DFT results

compound & space group & theory & lattice constant a [Å] & lattice constant c [Å] & density [g/cm³] & mean distance to the nearest neighbour [Å] & shortest distance from Cd to its first shell of neighbours [Å] & longest distance from Cd to its first shell of neighbours [Å] \\
\hline
CdZn4S5 & R3m & DFT (PBEsol) & 3.843 & 47.56 & 4.377 & 2.335 & 2.468 & 2.508 \\